Crystal	Space group	Method	Result
K₂Rh₂USe₆	C2/m	r²SCAN+rVV10	volume per atom 25.8 Å^3/atom
Fe₂NiIr₆	P4₂/mnm	r2SCAN	intraband plasma frequency 3.28 eV; root mean square (RMS) electron velocity on the Fermi surface 2.64 ×10⁵ m/s; ρλ 13.6 ×10⁻¹⁶ Ω m²; minimum plasma energy ħω_p 3.27 eV; max. plasma freq. 3.30 eV; resistivity–mean free path product along the best axis 13.3 ×10⁻¹⁶ Ω m²
Li₃Y₂MnS₆	P1̄	r2SCAN	net magnetic moment μ 0.33 μ_B/atom
Mg₄Au₅Ga	P4/mmm	r2SCAN	reflectance at a wavelength of 450 nm 85 %; reflectance at a wavelength of 550 nm 85 %; reflectance at a wavelength of 633 nm 84 %; reflectance at a wavelength of 650 nm 84 %